Simulation summary

Crystal & Case & Functional & Fe-F bond order (Wiberg) & Smallest Wiberg bond order among the Fe–OH2 bonds & Maximum Fe–OH₂ Wiberg bond index \\
\hline
water-solvated [FeF₂(H₂O)₄] complex & octahedral, quintet & ωB97M-V/SMD//B3LYP-D4 with no outer waters & 0.27 & 0.11 & 0.12 \\